With MACE-MPA-0 (machine-learned potential), we obtain for WTi3Si4 (space group Pm, no. 6) (under an applied pressure of 7.5 GPa) a cell volume per atom of 14 Å^3/atom.